First-principles data

amorphous InGaZnO4 with a low mass density of 5.24 g cm⁻³, In atom (bonded to 5 O at 2.05 to 2.64 Å), non-defective cell, melt-quench realization 4 / LAK on r2SCAN geometries (remark: such values missed their lab check, which had only other elements; a learned potential made the glass; the sign means little, as η is near 1) / ¹¹⁵In NQCC (C_Q) -212 MHz